Compound & Symmetry & Case & Method & Result \\
\hline
CuYOSe (101) & P4/nmm, tetragonal & terminated by Y over CuO & r2SCAN & surface formation energy 0.9 J/m2 \\
ZnCa$_{3}$O$_{4}$ & P4/mmm, tetragonal & - & r2SCAN & volume 13 Å³/atom \\